compound & symmetry & case & functional & calculated band gap [eV] & experiment \\
\hline
ordered CoGe$_{0.2}$Si$_{0.8}$(101) slab & P4/m, tetragonal & film thickness 9.7 Å & HSE & 0.00 & - \\
rock-salt KBr & Fm-3m & (001) surface, 16.4 Å film & GGA-PBEsol & 4.38 & bulk KBr (Fm-3m): band gap 7.4 eV \\
CuSbS(010) slab & Pnma, orthorhombic & film thickness 7.9 Å & HISS & 0.00 & - \\
MgSc4C2S & P-6m2 & - & HSE & 0.00 & - \\